Computed values

Si diffusion along the Σ19 (331)[1-10] symmetric tilt grain boundary in fcc Al was studied in PBEsol (remark: the same calculation in r2SCAN missed its lab check), where its energy of the segregated solute minus that at its most stable site in bulk Al equals -0.25 eV.